With r²SCAN, we obtain for Al₆Au₃La₂ (P-62m, #189) a reflectivity for light of wavelength 450 nm of 50 %, a reflectivity for light of wavelength 550 nm of 51 %, a reflectivity for light of wavelength 633 nm of 48 % and a reflectivity for light of wavelength 650 nm of 47 %.

Calculations on La2Pd4GeAs3 (P-4m2) with r²SCAN yield a reflectivity for light of wavelength 450 nm of 43 %, a reflectivity for light of wavelength 550 nm of 47 %, a reflectivity for light of wavelength 633 nm of 44 % and a reflectivity for light of wavelength 650 nm of 44 %.

Calculations on La2CoZnIn (P4/mmm) with r²SCAN yield a reflectivity for light of wavelength 450 nm of 53 %, a reflectivity for light of wavelength 550 nm of 52 %, a reflectivity for light of wavelength 633 nm of 57 % and a reflectivity for light of wavelength 650 nm of 57 %.

Calculations on Al₄Pd₃Sr₂Si (P-4m2, #115) with r²SCAN yield a reflectivity for light of wavelength 450 nm of 59 %, a reflectivity for light of wavelength 550 nm of 69 %, a reflectivity for light of wavelength 633 nm of 65 % and a reflectivity for light of wavelength 650 nm of 65 %.

With r²SCAN, we obtain for Ti₂Hf₃As₃ (P6₃/mcm, #193) a reflectivity for light of wavelength 450 nm of 46 %, a reflectivity for light of wavelength 550 nm of 53 %, a reflectivity for light of wavelength 633 nm of 51 % and a reflectivity for light of wavelength 650 nm of 52 %.

With r²SCAN, we obtain for Ga₂InPtLa (P4/nmm, #129) a reflectivity for light of wavelength 450 nm of 56 %, a reflectivity for light of wavelength 550 nm of 60 %, a reflectivity for light of wavelength 633 nm of 61 % and a reflectivity for light of wavelength 650 nm of 61 %.

With r²SCAN, we obtain for Ga₃InIr₄Sr₂ (P-4m2, #115) a reflectivity for light of wavelength 450 nm of 55 %, a reflectivity for light of wavelength 550 nm of 60 %, a reflectivity for light of wavelength 633 nm of 60 % and a reflectivity for light of wavelength 650 nm of 60 %.

Calculations on Al₂Pt₇Ca₃ (R-3m, #166) with r²SCAN yield a reflectivity for light of wavelength 450 nm of 58 %, a reflectivity for light of wavelength 550 nm of 62 %, a reflectivity for light of wavelength 633 nm of 60 % and a reflectivity for light of wavelength 650 nm of 59 %.

With r²SCAN, we obtain for Pd₃NdS₄ (Pm-3n, #223) a reflectivity for light of wavelength 450 nm of 37 %, a reflectivity for light of wavelength 550 nm of 37 %, a reflectivity for light of wavelength 633 nm of 44 % and a reflectivity for light of wavelength 650 nm of 44 %.

With r²SCAN, we obtain for RhMo₄Zr₉ (P6₃/mmc, #194) a reflectivity for light of wavelength 450 nm of 57 %, a reflectivity for light of wavelength 550 nm of 58 %, a reflectivity for light of wavelength 633 nm of 62 % and a reflectivity for light of wavelength 650 nm of 63 %.

Calculations on Sn₄Ag₂La₃ (C2/m, #12) with r²SCAN yield a reflectivity for light of wavelength 450 nm of 51 %, a reflectivity for light of wavelength 550 nm of 49 %, a reflectivity for light of wavelength 633 nm of 49 % and a reflectivity for light of wavelength 650 nm of 49 %.

Calculations on PtSrGe (P-6m2, #187) with r²SCAN yield a reflectivity for light of wavelength 450 nm of 59 %, a reflectivity for light of wavelength 550 nm of 62 %, a reflectivity for light of wavelength 633 nm of 58 % and a reflectivity for light of wavelength 650 nm of 57 %.

With r2SCAN+rVV10, we obtain for Bi₂Sr₄Sb (I-42d, #122) a reflectivity for light of wavelength 450 nm of 38 %, a reflectivity for light of wavelength 550 nm of 34 %, a reflectivity for light of wavelength 633 nm of 25 % and a reflectivity for light of wavelength 650 nm of 23 %.

With r²SCAN, we obtain for L12 Zn₃Mn (Pm-3m, #221) a reflectivity for light of wavelength 450 nm of 59 %, a reflectivity for light of wavelength 550 nm of 60 %, a reflectivity for light of wavelength 633 nm of 61 % and a reflectivity for light of wavelength 650 nm of 61 %.

With r²SCAN, we obtain for GaBaSi (P6₃/mmc, #194) a reflectivity for light of wavelength 450 nm of 35 %, a reflectivity for light of wavelength 550 nm of 42 %, a reflectivity for light of wavelength 633 nm of 38 % and a reflectivity for light of wavelength 650 nm of 36 %.

Calculations on ScZrCS (P-6m2) with r²SCAN yield a reflectivity for light of wavelength 450 nm of 45 %, a reflectivity for light of wavelength 550 nm of 42 %, a reflectivity for light of wavelength 633 nm of 38 % and a reflectivity for light of wavelength 650 nm of 37 %.